Q: What does ωB97M-V//ωB97X-D3(BJ) give for gaseous W(CO)5(PMe3) (name: pentacarbonyl(trimethylphosphine)tungsten)?
A: The energy of the relaxed cation relative to the cation at the neutral geometry is -0.26 eV.

Task: estimate the ωB97M-V//ωB97X-D3(BJ) result for gaseous TiH(vinyl)3 (name: hydridotrivinyltitanium).
Answer: cation relaxation energy (E_rearranged − E_neutral geometry) -3.78 eV

Q: What does ωB97M-V//ωB97X-D3(BJ) give for gaseous CoCp(CO)(CNMe) (name: carbonyl(cyclopentadienyl)(methyl isocyanide)cobalt)?
A: The energy of the relaxed cation relative to the cation at the neutral geometry is -0.40 eV.